Computed values

* the reaction MoI4* + Si* → MoI3* + SiI* on Mo(110) precovered with 10.7 Si per nm², 1.12 nm² cell: harmonic transition-state theory on RPBE//rev-vdW-DF2 (remark: an adsorbed state may be short-lived; a lower path, on which other bonds change too, may exist; may be too fast, as any rise to the separated fragments isn't counted) log10 of the forward rate constant in s⁻¹ at 200 °C, per site at unit coverages 5.4, log10 of the forward rate constant in s⁻¹ at 300 °C, per site at unit coverages 6.6, log10 of the forward rate constant in s⁻¹ at 400 °C, per site at unit coverages 7.4
* alpha-quartz SiO2 (space group P3221), S on O's site next to Sn on Si's site, net spin 1 μB at charge +1 and 0 μB at charge 0: DD-r2SCAN (remark: such barriers missed their lab check, and real ones can be far lower) classical h⁺ capture barrier (CCD curve crossing, q_initial = 0) 0.94 eV, Eb (Marcus), hole capture, q = 0 0.59 eV
* diamond-cubic Ge (space group Fd-3m), P on Ge's site next to a vacancy of Ge, in its lowest form at each charge: hybrid DFT (HSE06) relaxation volume of the defect with charge -2, electron chemical potential at the VBM -20.8 Å3, Ω_rel for q = -2 with EF at the conduction-band minimum -37.0 Å3, minimum dE_f/dε over defect orientations for biaxial tensile strain in the (001) plane, q = -2, EF at the VBM 100 meV/%, max. slope of formation energy vs. (001) biaxial tensile strain across orientational variants of the defect, q = -2, EF = VBM 166 meV/%, strain derivative of the defect formation energy for uniaxial stress along [110] (tensile strain positive), charge state -2, EF at the VBM, minimum over defect orientations 20 meV/%, max. dE_f/dε over orientations (uniaxial stress ∥ [110], tensile ε > 0, q = -2, EF = E_VBM) 142 meV/%
* NO adsorbed on Si/Ti-terminated C54-TiSi2(131) (axes a < b < c): rev-vdW-DF2 adsorption-induced change in zero-point energy 0.06 eV, q_Bader(ads) -1.71 e, adsorbate-induced work function change, one adsorbate per 1.11 nm² 0.37 eV, highest unscaled harmonic adsorbate frequency ω_max 916 cm-1
* W (space group #229), self-supporting film (orientation (110), thickness 1.12 nm), 5 atomic planes, ordered array of 7 Cl adatoms per nm² on the upper surface: DFT (r2SCAN) (remark: not checked against measurements; the adsorbed atoms are so close that they probably repel and overlap) adsorption energy per Cl atom relative to ½ Cl2 (negative = bound, no ZPE) -2.68 eV
* H diffusing outward at the Ir(111) surface, 10.3 H/nm² adlayer (6/cell), weakest-bound atom, 2.15–4.3 Å deep → subsurface ≤ 2.15 Å deep, most stable site of each range, rest on the surface: RPBE on rescaled rev-vdW-DF2 geometries (remark: not checked against measurements; not the effective barrier, as the route passes a lower minimum that would trap the atom) energy of the saddle point relative to the starting site, without zero-point energy 0.28 eV
* HfZrO4 (space group Pc), C on O's site, on the O site with 2 Hf + 2 Zr neighbours at a mean 2.19 Å, net spin 0 μB at charge +2 and 1 μB at charge +1, in a metastable form at charge +1: DFT (r2SCAN) (remark: it has rearranged away from the named sites; one charge is never the lowest (negative U); such values missed their lab check) Franck–Condon relaxation energy in charge state +2 after a vertical transition from charge state +1 1.01 eV, SHR in charge state +2, from the geometry of charge state +1 32, effective phonon frequency ħΩ for charge state +2 in the +2/+1 configuration coordinate diagram 25 meV, effective phonon frequency ħΩ for charge state +1 in the +2/+1 configuration coordinate diagram 26 meV
* reaction Ta(HN(CH3)2)(N(CH3)2)4(NH2)* → Ta(N(CH3)2)4(NH2)* + HN(CH3)2* on N-terminated ε-TaN(10-11): r2SCAN+rVV10//rev-vdW-DF2 (remark: the same calculation in rev-vdW-DF2 missed its lab check) activation energy from the adsorbed reactant 0.34 eV